First-principles data

Formula  Symmetry  Case  Theory  Remark  Surface energy σ [J/m2]
(001) SrCa₄Au₂ surface  No. 11  film thickness 8.1 Å  PBEsol  -  0.56
(110) Cs₂Ga₂As₂O surface  No. 12  film thickness 7.6 Å  HISS+SOC  doubtful: it includes the strain energy of another functional's geometry  0.31
VMoO₅ (vanadyl molybdate)  No. 8  (010) face, film thickness 7.4 Å  HSE06  doubtful: it includes the strain energy of another functional's geometry  0.65
(100) TaNbNi surface  No. 70  film thickness 3.8 Å  r2SCAN+SOC  doubtful: it includes the strain energy of another functional's geometry  2.75
(100) Pt₂AuAg₈ surface  No. 12  film thickness 21.0 Å  PET-OMat-S (machine-learned potential)  -  1.34
BaFe2Se4  I4/m  (100) surface, 7.7 Å film  r²SCAN  doubtful  -0.36
(110) tetragonal yttrium disilicide surface  -  film thickness 11.1 Å  rev-vdW-DF2  doubtful: it includes the strain energy of another functional's geometry  0.94
K2MnHgCl6  P-1  (110) surface, 3.6 Å film  PBEsol  not the ground state  0.15